DFT results

With r²SCAN+rVV10, we obtain for Sr2ZrSe4 (Pbam, No. 55) an electrons per atom (filled shells, Zr 4d) of 2.5, an electrons per atom (filled shells, Se 4p) of 5.0 and a band centre from the valence band top (filled shells, Se 4p) of -2.06 eV.

Calculations on Ag3ZnCl6 (Cmc21, No. 36) with r2SCAN yield an electrons per atom (filled shells, Ag 4d) of 9.8, a band centre from the valence band top (filled shells, Ag 4d) of -2.33 eV, an electrons per atom (filled shells, Zn 3d) of 10, a band centre from the valence band top (filled shells, Zn 3d) of -6.14 eV, an electrons per atom (filled shells, Cl 3p) of 5.6 and a band centre from the valence band top (filled shells, Cl 3p) of -2.72 eV.

With r2SCAN, we obtain for Zr3Ir2Cu (Cmmm, No. 65) an electrons per atom (filled shells, Zr 4d) of 3.0, a band centre from the Fermi level (filled shells, Zr 4d) of -2.95 eV, an electrons per atom (filled shells, Ir 5d) of 8.0, a band centre from the Fermi level (filled shells, Ir 5d) of -3.48 eV, an electrons per atom (filled shells, Cu 3d) of 9.7 and a band centre from the Fermi level (filled shells, Cu 3d) of -3.34 eV.

With r2SCAN, we obtain for La3PdGe3 (C2/m, No. 12) an electrons per atom (filled shells, La 5d) of 2.1, a band centre from the Fermi level (filled shells, La 5d) of -2.15 eV, an electrons per atom (filled shells, La 4f) of 0.2, a band centre from the Fermi level (filled shells, La 4f) of -1.69 eV, an electrons per atom (filled shells, Pd 4d) of 9.2 and a band centre from the Fermi level (filled shells, Pd 4d) of -3.37 eV.

Calculations on BaMgRu2Ge2 (P4mm, No. 99) with r2SCAN yield an electrons per atom (filled shells, Ba 5p) of 5.9, a band centre from the Fermi level (filled shells, Ba 5p) of -13.43 eV, an electrons per atom (filled shells, Ru 4d) of 7.7, a band centre from the Fermi level (filled shells, Ru 4d) of -2.07 eV, an electrons per atom (filled shells, Ge 4s) of 1.5 and a band centre from the Fermi level (filled shells, Ge 4s) of -8.76 eV.

With r2SCAN, we obtain for TiTaZn4 (Pmmm, No. 47) an electrons per atom (filled shells, Ti 3d) of 3.2, a band centre from the Fermi level (filled shells, Ti 3d) of -1.45 eV, an electrons per atom (filled shells, Ta 5d) of 4.7, a band centre from the Fermi level (filled shells, Ta 5d) of -2.16 eV, an electrons per atom (filled shells, Zn 3d) of 9.9 and a band centre from the Fermi level (filled shells, Zn 3d) of -7.46 eV.

With r2SCAN, we obtain for YPt7Sb2P2 (I4/mmm, No. 139) an electrons per atom (filled shells, Y 4d) of 2.2, a band centre from the Fermi level (filled shells, Y 4d) of -3.77 eV, an electrons per atom (filled shells, Pt 5d) of 8.9, a band centre from the Fermi level (filled shells, Pt 5d) of -3.76 eV, an electrons per atom (filled shells, Sb 5s) of 1.8 and a band centre from the Fermi level (filled shells, Sb 5s) of -9.30 eV.

Calculations on V2Pd8Pt (C2/m, No. 12) with r2SCAN yield an electrons per atom (filled shells, V 3d) of 3.7, a band centre from the Fermi level (filled shells, V 3d) of -2.13 eV, an electrons per atom (filled shells, Pd 4d) of 9.3, a band centre from the Fermi level (filled shells, Pd 4d) of -3.09 eV, an electrons per atom (filled shells, Pt 5d) of 9.0 and a band centre from the Fermi level (filled shells, Pt 5d) of -2.87 eV.

Calculations on CoFeBr6 (C2/m, No. 12) with r²SCAN+U+rVV10 yield an electrons per atom (filled shells, Co 3d) of 7.1, a band centre from the valence band top (filled shells, Co 3d) of -4.75 eV, an electrons per atom (filled shells, Fe 3d) of 5.9, a band centre from the valence band top (filled shells, Fe 3d) of -6.04 eV, an electrons per atom (filled shells, Br 4p) of 5.4 and a band centre from the valence band top (filled shells, Br 4p) of -1.92 eV.

With r2SCAN, we obtain for Rh6Cu5Sb (Cmmm, No. 65) an electrons per atom (filled shells, Rh 4d) of 8.5, a band centre from the Fermi level (filled shells, Rh 4d) of -2.39 eV, an electrons per atom (filled shells, Cu 3d) of 9.7, a band centre from the Fermi level (filled shells, Cu 3d) of -2.56 eV, an electrons per atom (filled shells, Sb 5s) of 1.5 and a band centre from the Fermi level (filled shells, Sb 5s) of -10.83 eV.

Calculations on LaRhIn (P21/m) with r2SCAN yield an electrons per atom (filled shells, In 5s) of 1.1, a band centre from the Fermi level (filled shells, In 5s) of -5.83 eV, an electrons per atom (filled shells, In 5p) of 1.9 and a band centre from the Fermi level (filled shells, In 5p) of -2.43 eV.

With r²SCAN+rVV10, we obtain for TlLaCdSe3 (Cmcm, No. 63) an electrons per atom (filled shells, Cd 4d) of 10, a band centre from the valence band top (filled shells, Cd 4d) of -8.19 eV, an electrons per atom (filled shells, Se 4p) of 4.7 and a band centre from the valence band top (filled shells, Se 4p) of -1.65 eV.

With r²SCAN+U, we obtain for CoRuAsO6 (P-31c, No. 163) an electrons per atom (filled shells, Co 3d) of 7.1, a band centre from the valence band top (filled shells, Co 3d) of -2.81 eV, an electrons per atom (filled shells, Ru 4d) of 5.6, a band centre from the valence band top (filled shells, Ru 4d) of -4.14 eV, an electrons per atom (filled shells, As 4s) of 0.7 and a band centre from the valence band top (filled shells, As 4s) of -9.84 eV.

Calculations on CePd2Sn3 (Pbcm) with r2SCAN yield an electrons per atom (filled shells, Sn 5s) of 1.4, a band centre from the Fermi level (filled shells, Sn 5s) of -7.44 eV, an electrons per atom (filled shells, Sn 5p) of 2.6 and a band centre from the Fermi level (filled shells, Sn 5p) of -2.96 eV.

Calculations on Sc2GaSn3 (I41/amd, No. 141) with r2SCAN yield an electrons per atom (filled shells, Sn 5s) of 1.4, a band centre from the Fermi level (filled shells, Sn 5s) of -7.23 eV, an electrons per atom (filled shells, Sn 5p) of 2.7 and a band centre from the Fermi level (filled shells, Sn 5p) of -2.87 eV.

Calculations on Sc2Au4ZnIn (R-3m, No. 166) with r2SCAN yield an electrons per atom (filled shells, In 5s) of 1.3, a band centre from the Fermi level (filled shells, In 5s) of -6.21 eV, an electrons per atom (filled shells, In 5p) of 2.8 and a band centre from the Fermi level (filled shells, In 5p) of -3.41 eV.

With r2SCAN, we obtain for LaO2 (P-1, No. 2) an electrons per atom (filled shells, La 5d) of 1.1, a band centre from the valence band top (filled shells, La 5d) of -1.69 eV, an electrons per atom (filled shells, La 4f) of 0.2, a band centre from the valence band top (filled shells, La 4f) of -0.91 eV, an electrons per atom (filled shells, O 2p) of 4.5 and a band centre from the valence band top (filled shells, O 2p) of -1.80 eV.

With r2SCAN, we obtain for Ca2CoPt3Ge4 (P-4m2, No. 115) an electrons per atom (filled shells, Co 3d) of 7.9, a band centre from the Fermi level (filled shells, Co 3d) of -1.94 eV, an electrons per atom (filled shells, Pt 5d) of 9.0, a band centre from the Fermi level (filled shells, Pt 5d) of -4.06 eV, an electrons per atom (filled shells, Ge 4s) of 1.5 and a band centre from the Fermi level (filled shells, Ge 4s) of -9.17 eV.

Calculations on VMoNi6 (Pmm2, No. 25) with r2SCAN yield an electrons per atom (filled shells, V 3d) of 3.9, a band centre from the Fermi level (filled shells, V 3d) of -2.54 eV, an electrons per atom (filled shells, Mo 4d) of 5.4, a band centre from the Fermi level (filled shells, Mo 4d) of -3.50 eV, an electrons per atom (filled shells, Ni 3d) of 8.8 and a band centre from the Fermi level (filled shells, Ni 3d) of -2.34 eV.

Calculations on Ba6PtS (R-3, No. 148) with r2SCAN yield an electrons per atom (filled shells, Ba 5p) of 6.0, a band centre from the Fermi level (filled shells, Ba 5p) of -14.55 eV, an electrons per atom (filled shells, Pt 5d) of 9.5, a band centre from the Fermi level (filled shells, Pt 5d) of -3.01 eV, an electrons per atom (filled shells, S 3p) of 5.5 and a band centre from the Fermi level (filled shells, S 3p) of -3.69 eV.

Calculations on CaPd3 (R-3m, No. 166) with r2SCAN yield an electrons per atom (filled shells, Pd 4d) of 9.4 and a band centre from the Fermi level (filled shells, Pd 4d) of -2.59 eV.

With r2SCAN, we obtain for RhPtBi2 (P-3m1) an electrons per atom (filled shells, Rh 4d) of 8.5, a band centre from the Fermi level (filled shells, Rh 4d) of -2.28 eV, an electrons per atom (filled shells, Pt 5d) of 9.1, a band centre from the Fermi level (filled shells, Pt 5d) of -3.42 eV, an electrons per atom (filled shells, Bi 6s) of 1.8 and a band centre from the Fermi level (filled shells, Bi 6s) of -11.31 eV.

With r²SCAN+rVV10, we obtain for AgHgUBr6 (P-31c, No. 163) an electrons per atom (filled shells, Ag 4d) of 9.9, a band centre from the valence band top (filled shells, Ag 4d) of -3.65 eV, an electrons per atom (filled shells, Hg 5d) of 10, a band centre from the valence band top (filled shells, Hg 5d) of -7.31 eV, an electrons per atom (filled shells, U 6d) of 1.9 and an electrons per atom (filled shells, U 5f) of 3.1.

Calculations on ScPTe (Pnma, No. 62) with r2SCAN yield an electrons per atom (filled shells, Sc 3d) of 1.9, a band centre from the Fermi level (filled shells, Sc 3d) of -2.75 eV, an electrons per atom (filled shells, P 3p) of 3.5, a band centre from the Fermi level (filled shells, P 3p) of -3.89 eV, an electrons per atom (filled shells, Te 5s) of 1.7 and a band centre from the Fermi level (filled shells, Te 5s) of -11.65 eV.

Calculations on Cs2SrPu2O7 (Aem2, No. 39) with r²SCAN+U yield an electrons per atom (filled shells, O 2p) of 4.8 and a band centre from the valence band top (filled shells, O 2p) of -2.23 eV.

With r2SCAN, we obtain for DyCo4B (P6/mmm, No. 191) an electrons per atom (filled shells, Dy 5d) of 2.3, a band centre from the Fermi level (filled shells, Dy 5d) of -2.90 eV, an electrons per atom (filled shells, Co 3d) of 7.8, a band centre from the Fermi level (filled shells, Co 3d) of -2.48 eV, an electrons per atom (filled shells, B 2p) of 2.7 and a band centre from the Fermi level (filled shells, B 2p) of -4.22 eV.

With r²SCAN+rVV10, we obtain for Rb2InP (Amm2, No. 38) an electrons per atom (filled shells, Rb 4p) of 6.0, a band centre from the valence band top (filled shells, Rb 4p) of -12.35 eV, an electrons per atom (filled shells, In 5s) of 1.5, a band centre from the valence band top (filled shells, In 5s) of -4.62 eV, an electrons per atom (filled shells, In 5p) of 2.0 and an electrons per atom (filled shells, P 3p) of 4.2.

Calculations on HgAuUTe3 (Cmcm, No. 63) with r²SCAN+rVV10 yield an electrons per atom (filled shells, Hg 5d) of 10, a band centre from the Fermi level (filled shells, Hg 5d) of -6.37 eV, an electrons per atom (filled shells, Au 5d) of 9.6, a band centre from the Fermi level (filled shells, Au 5d) of -4.56 eV, an electrons per atom (filled shells, U 6d) of 2.7 and an electrons per atom (filled shells, U 5f) of 3.0.

With r²SCAN+rVV10, we obtain for Rb3HIBr (C2/m) an electrons per atom (filled shells, Rb 4p) of 6.0, a band centre from the valence band top (filled shells, Rb 4p) of -11.23 eV, an electrons per atom (filled shells, H 1s) of 1.6, a band centre from the valence band top (filled shells, H 1s) of -0.44 eV, an electrons per atom (filled shells, I 5p) of 5.7 and a band centre from the valence band top (filled shells, I 5p) of -2.45 eV.

With r2SCAN, we obtain for SrZnAl (C2/m) an electrons per atom (filled shells, Zn 3d) of 10, a band centre from the Fermi level (filled shells, Zn 3d) of -7.22 eV, an electrons per atom (filled shells, Al 3p) of 3.1 and a band centre from the Fermi level (filled shells, Al 3p) of -1.88 eV.

With r2SCAN, we obtain for SmCuAl (P-62m, No. 189) an electrons per atom (filled shells, Sm 5d) of 2.3, a band centre from the Fermi level (filled shells, Sm 5d) of -2.12 eV, an electrons per atom (filled shells, Cu 3d) of 9.7, a band centre from the Fermi level (filled shells, Cu 3d) of -3.44 eV, an electrons per atom (filled shells, Al 3p) of 2.4 and a band centre from the Fermi level (filled shells, Al 3p) of -2.39 eV.

Calculations on Mg2VCo5B2 (P4/mbm, No. 127) with r2SCAN yield an electrons per atom (filled shells, V 3d) of 3.9, a band centre from the Fermi level (filled shells, V 3d) of -2.59 eV, an electrons per atom (filled shells, Co 3d) of 8.0, a band centre from the Fermi level (filled shells, Co 3d) of -2.09 eV, an electrons per atom (filled shells, B 2p) of 2.9 and a band centre from the Fermi level (filled shells, B 2p) of -4.41 eV.